Within DD-PBE0, 4H-ZnS (+1% biaxial strain parallel to (11-20)) is found to have a calculated smallest direct gap of 3.188 eV and a median optical transition energy of 7.393 eV. In experiments on unstrained ZnS (4H, P63mc), the band gap is 3.85 eV.

Mg2SnGe2O8 in C2/m was studied in evGW0@r2SCAN, where its calculated smallest direct gap equals 5.765 eV.

Within r2SCAN, Pb3ZnS4 in R-3m is found to have a calculated smallest direct gap of 0.796 eV.

InAlS2Se in Cmc2_1 (-1.5% biaxial strain parallel to (010)) was studied in DD-r2SCANH, where its calculated smallest direct gap equals 3.325 eV.